skutterudite CeP12Ru4
functional: r²SCAN
bulk modulus B: 174 GPa

F2KLi (#62)
functional: r²SCAN
bulk modulus B: 36 GPa

Cl3Li (#12)
functional: r2SCAN+rVV10
bulk modulus B: 24 GPa

2H-LiS2Ta (#194)
functional: r²SCAN
bulk modulus B: 89 GPa

chalcopyrite As2BeSi
functional: r²SCAN
bulk modulus B: 84 GPa

NaPd2In (Cmmm), no spin
functional: r²SCAN
bulk modulus B: 96 GPa

AgNd3S7Sn (#173), treated as non-magnetic
functional: r²SCAN
bulk modulus B: 62 GPa

B2Ba2CaO6 (#12)
functional: r²SCAN
bulk modulus B: 86 GPa

B4Co4Gd (#137)
functional: r²SCAN
bulk modulus B: 236 GPa

NdTaO4 (P21/c)
functional: r²SCAN
bulk modulus B: 153 GPa

Na2TiSi4O11 (I4)
functional: r²SCAN
bulk modulus B: 56 GPa

CaTl3 (I4/mmm)
functional: r²SCAN
bulk modulus B: 36 GPa

dreyerite (BiO4V)
functional: r²SCAN
bulk modulus B: 125 GPa
experiment: BiO4V (C2/c): bulk modulus = 150 GPa

NaCl-type MnTe
functional: r2SCAN+rVV10
bulk modulus B: 58 GPa
experiment: MnTe (P63/mmc): bulk modulus = 54 GPa

O4SnZr (#29)
functional: r²SCAN
bulk modulus B: 179 GPa

BaN2RaZn (#123)
functional: r2SCAN+rVV10
bulk modulus B: 59 GPa

ClPZn2 (#115)
functional: r2SCAN+rVV10
bulk modulus B: 54 GPa

sinoite (N2OSi2)
functional: r2SCAN+rVV10
bulk modulus B: 126 GPa

B3 OZn
functional: r²SCAN
bulk modulus B: 150 GPa
experiment: OZn (zincite, P63mc): bulk modulus = 143.5 GPa (single crystal, 298 K, adiabatic)

BaInNdO4 (#63)
functional: r²SCAN
bulk modulus B: 122 GPa

CsO7ScV2 (#160)
functional: r²SCAN
bulk modulus B: 89 GPa

KI (Fm-3m)
functional: r2SCAN+rVV10
bulk modulus B: 14 GPa
experiment: bulk modulus = 11.7 GPa (NaCl structure, 298 K, adiabatic)

PaH2 (R-3m)
functional: r²SCAN
bulk modulus B: 96 GPa

NaORb (#194)
functional: r2SCAN+rVV10
bulk modulus B: 38 GPa